compound  case  theory  remark  result
V_O near the a-Al2O3/a-InGaZnO4 interface  site in the amorphous InGaZnO4 film, 0.2 Å off interface 1, bonds to 1 aluminum, 1 gallium and 1 zinc  HSE06  one site in one model; one charge is only metastable; the glass itself may hold the carrier; a lower structure may be missing; this method missed its lab check  transition level above valence band of amorphous InGaZnO4 (+2/+1) 3.30 eV; transition level below conduction band of amorphous InGaZnO4 (+2/+1) -0.67 eV; transition level above valence band of amorphous Al2O3 (+2/+1) 2.91 eV; transition level below conduction band of amorphous Al2O3 (+2/+1) 2.53 eV; transition level above valence band of amorphous InGaZnO4 (+2/0) 2.71 eV; transition level below conduction band of amorphous InGaZnO4 (+2/0) -0.08 eV
an O vacancy near the interface of amorphous SiO2 on amorphous InGaZnO4  1.2 Å into the amorphous InGaZnO4 from interface 2  r²SCAN  one site in one model; one charge is only metastable; the glass itself may hold the carrier; includes a wider rearrangement of the stack; a lower structure may be missing; the same calculation in HSE06 missed its lab check  transition level above valence band of amorphous InGaZnO4 (+2/+1) 1.67 eV